DFT results

orthorhombic CsP7 (space group Pbcm, #57)
functional: r2SCAN+rVV10
conduction-band density-of-states effective mass: 2.9 mₑ
effective density of states in the conduction band at 300 K: 1.2e+20 cm^-3
energy offset of the second conduction band from the first: 0.00 eV
effective mass of a hole (m*h): 0.84 mₑ
valence-band density-of-states effective mass: 0.99 mₑ
effective density of states for holes at T = 300 K: 2.5e+19 cm^-3

orthorhombic K2ZrS4 (space group Pbca, #61)
functional: r2SCAN+rVV10
conduction-band density-of-states effective mass: 9.9 mₑ
effective density of states in the conduction band at 300 K: 7.9e+20 cm^-3
energy offset of the second conduction band from the first: 0.00 eV
effective mass of a hole (m*h): 2.0 mₑ
valence-band density-of-states effective mass: 4.0 mₑ
effective density of states for holes at T = 300 K: 2e+20 cm^-3